DFT results

a free-standing (011) slab of nonpolar orthorhombic (Pbcn) HfO2 with 8 cation layers (indexed on a 4.9 × 5.7 × 5.2 Å cell, with 3 H2O taken up on each face per 38 Å² cell) was studied in r2SCAN on r2SCAN+rVV10 geometries (remark: not checked against measurements), where its energy relative to the bulk monoclinic (P21/c) phase and free H2O at 0 K equals 47.9 meV per cation and its energy of the crystal that it was cut from relative to the bulk monoclinic (P21/c) phase equals 92.7 meV per cation.